Simulation summary

At the r2SCAN+U level, monoclinic LiCuO2 in C2/m, monoclinic (temperature: 300) shows a r²SCAN+U Boltzmann transport lattice thermal conductivity κ_lat along [001] at 300 K of 6.22 W/(m K).